Simulation summary

According to r²SCAN with HSE06 band edges, the Li vacancy in Li2O2 (lithium oxide) [P-62m, No. 189] (site 3g at 0.64 0 0.5) (remark: further charges may be stable) has a (-/0) CTL above the VBM of 1.86 eV and a (-/0) CTL below the CBM of 2.37 eV.

At the DD-RSH-CAM level, O vacancy in MgGa2O4 [P4122] (site 8d at 0.01 0.26 0.75) (remark: further charges may be stable) shows a (+/2+) CTL above the VBM of 4.15 eV, a (+/2+) CTL below the CBM of 2.22 eV, a (0/+) CTL above the VBM of 4.19 eV and a (0/+) CTL below the CBM of 2.17 eV.

According to DD-RSH-CAM, Li on Sr's site in Sr3GeO5 [P4/ncc] (site 8f at 0.06 0.94 0.25) (remark: further charges may be stable) has a (-/0) CTL above the VBM of 2.36 eV and a (-/0) CTL below the CBM of 3.95 eV.

At the hybrid DFT (HSE06) level, an Y-for-Cd substitution in CdSe (cadmium selenide) [P63mc, No. 186] (site 2a at 0 0 0) shows a (0/+) CTL above the VBM of 1.54 eV and a (0/+) CTL below the CBM of 0.02 eV.

At the r²SCAN with HSE06 band edges level, the O vacancy in double perovskite WZnSr2O6 [P21/c, No. 14] (site 4e at 0.31 0.24 0.03) (remark: further charges may be stable; The perfect crystal gains by a distortion that a defect or a carrier set off in another calculation, so it is probably unstable at 0 K, and these numbers are for the undistorted form) shows a (0/2+) CTL above the VBM of 3.55 eV, a (0/2+) CTL below the CBM of 1.03 eV, a (-/0) CTL above the VBM of 3.96 eV and a (-/0) CTL below the CBM of 0.62 eV.

According to r²SCAN with HSE06 band edges, interstitial O in TlAlSiO4 [Pnma] has a (2-/-) CTL above the VBM of 2.64 eV and a (2-/-) CTL below the CBM of 2.18 eV.

According to r²SCAN with HSE06 band edges, the Ag vacancy in AgDy3GeS7 [P63, No. 173] (remark: 4f levels left out) has a (-/0) CTL above the VBM of 0.85 eV and a (-/0) CTL below the CBM of 2.07 eV.

At the r²SCAN with HSE06 band edges level, F on O's site in TiSn3O8 [Immm] (site 8m at 0.24 0 0.19) (remark: further charges may be stable) shows a (0/+) CTL above the VBM of 3.04 eV and a (0/+) CTL below the CBM of 0.72 eV.

At the hybrid DFT (HSE06) level, a Si-for-In substitution next to the Ga vacancy in CuAu-type GaInAs2 (an ordered alloy) (remark: Si_In–v_Ga(0) may not be converged; Si_In–v_Ga can rearrange into a lower defect) shows a (-/0) CTL above the VBM of 0.09 eV and a (-/0) CTL below the CBM of 0.54 eV.

According to r²SCAN with HSE06 band edges, an Al-for-Zr substitution in ZrGe2O6 [C2/c, No. 15] has a (0/+) CTL above the VBM of 1.06 eV, a (0/+) CTL below the CBM of 4.99 eV, a (-/0) CTL above the VBM of 1.61 eV and a (-/0) CTL below the CBM of 4.44 eV.

At the DD-RSH-CAM level, a Ti-for-Al substitution in Al2Ca4Si2O11 [C2, No. 5] shows a (0/+) CTL above the VBM of 4.47 eV, a (0/+) CTL below the CBM of 3.91 eV, a (-/0) CTL above the VBM of 6.86 eV, a (-/0) CTL below the CBM of 1.52 eV, a (3-/-) CTL above the VBM of 7.80 eV and a (3-/-) CTL below the CBM of 0.58 eV.

According to r²SCAN+rVV10 with HSE06 band edges, As on the Al site in In2AlAs3 (indium aluminum arsenide) [I-4m2, No. 119] has a (+/2+) CTL above the VBM of 0.10 eV, a (+/2+) CTL below the CBM of 1.02 eV, a (0/+) CTL above the VBM of 0.52 eV and a (0/+) CTL below the CBM of 0.60 eV.

According to hybrid DFT (HSE06), a native Si interstitial in chalcopyrite ZnSiAs2 [I-42d, No. 122] has a (0/2+) CTL above the VBM of 0.82 eV, a (0/2+) CTL below the CBM of 0.95 eV, a (-/0) CTL above the VBM of 1.54 eV, a (-/0) CTL below the CBM of 0.23 eV, a (2-/-) CTL above the VBM of 1.60 eV and a (2-/-) CTL below the CBM of 0.17 eV.

At the hybrid DFT (HSE06) level, the Sn vacancy in rutile SnO2 (remark: v_Sn(0) can rearrange into a lower defect; the host may rearrange around v_Sn(0); the host may rearrange around v_Sn(-1); v_Sn can rearrange into a lower defect) shows a (-/0) CTL above the VBM of 1.92 eV and a (-/0) CTL below the CBM of 0.92 eV.

According to hybrid DFT (HSE06), a C-for-Bi substitution in Bi2Ca6AsP [P21/c, No. 14] has a (2+/3+) CTL above the VBM of 0.05 eV, a (2+/3+) CTL below the CBM of 1.32 eV, a (-/0) CTL above the VBM of 0.84 eV and a (-/0) CTL below the CBM of 0.53 eV.

According to DD-RSH-CAM, a native Si interstitial in moganite (SiO2) has a (2+/4+) CTL above the VBM of 3.48 eV, a (2+/4+) CTL below the CBM of 7.40 eV, a (0/2+) CTL above the VBM of 6.14 eV, a (0/2+) CTL below the CBM of 4.74 eV, a (-/0) CTL above the VBM of 7.64 eV and a (-/0) CTL below the CBM of 3.24 eV.